Ba3Cu2Si4 [C2/m]; LDA; electronic density of states near the Fermi level (within about 0.2 eV): 0.601 states/eV per atom
Sn3Ba, (0001) film, ~8 Å thick, outermost Sn replaced by Pb; r2SCAN (remark: doubtful); electronic density of states near the Fermi level (within about 0.2 eV): 0.582 states/eV per atom
IrVNbTi, (110) film, around 13 Å in thickness; SG4; electronic density of states near the Fermi level (within about 0.2 eV): 0.860 states/eV per atom
IrRu [Pmma, #51]; PBEsol; electronic density of states near the Fermi level (within about 0.2 eV): 0.897 states/eV per atom; mean Fermi speed: 5.019 10⁵ m/s